DFT results

Within hybrid DFT (HSE06), the Nb–F complex (Nb_Zr–F_i) in monoclinic zirconium(IV) oxide [P21/c, No. 14] (charge -2, spin 1, about C1 symmetry, nucleus: Zr with 7 O at 2.08 to 2.25 Å, 3.51 Å from the atom with the most spin) is found to have a net spin on the atom (in its Voronoi cell) of 0.007 electrons, a net s spin on the atom (in its PAW sphere) of 0.002 electrons and a net d spin on the atom (in its PAW sphere) of 0.005 electrons. Within ωB97M-V/SMD//B3LYP-D4, the cleavage of the Si–Si bond in the Si cluster model Si(SiH3)(OH)2-SiH3 by aqueous F⁻ (4 added explicit waters, c(etchant) = 1 mol/L, along the associative path) (remark: this method missed its lab check; in ωB97M-V/SMD it lies below a neighboring minimum, so is no barrier from that side) is found to have a Gibbs energy of the third transition state relative to the separated reactants (H transfer, 25 °C) of 18.4 kJ/mol.